ZnAgAu2 (P4/mmm, no. 123), P = 9 GPa; PET-MAD-S 1.6 (machine-learned potential) (remark: without LO-TO splitting); maximum zone-center phonon frequency (no LO-TO splitting) 198 cm⁻¹